[HSE06] rock-salt NaI, (110)-oriented surface, t_film = 11.3 Å: theoretical Eg (direct) = 4.179 eV [observed: bulk NaI (rock salt, Fm-3m): band gap 5.9 eV (mostly low-temperature values)]
[r2SCAN] Nb2WTaMo (Amm2): density of states within about 0.4 eV of the Fermi energy = 0.750 states/eV per atom, formation energy referenced to the Fmm2 phases of Nb2WMo2 and Nb2WTa2 = -65 meV/atom
[r2SCAN+D3(BJ)] Sn2SSe3 (Cm): length of lattice vector a = 13.96 Å, cell length b = 3.787 Å, c lattice constant = 6.549 Å, D_calc = 5.496 g/cm^3, average nearest-neighbor distance ⟨dNN⟩ = 2.649 Å, interaxial angle β in the conventional cell = 117.9 deg
[r2SCAN] Li4NCl (R-3m), (11-20)-oriented surface, t_film = 3.6 Å: ionisation energy = 2.76 eV